Calculated properties

cyclo[C(C)CCHCHCHCH]* → CCHCHCHCHCC* on Mo(110); RPBE//rev-vdW-DF2; energy barrier for the surface reaction from the adsorbed initial state 0.92 eV
reaction Al(Me-amd)* → Al* + Me-amd* on Ru(0001), Me-amd: N,N'-dimethylacetamidinate; r2SCAN+rVV10//rev-vdW-DF2 (remark: the same calculation in rev-vdW-DF2 missed its lab check); energy barrier for the surface reaction from the adsorbed initial state 0.77 eV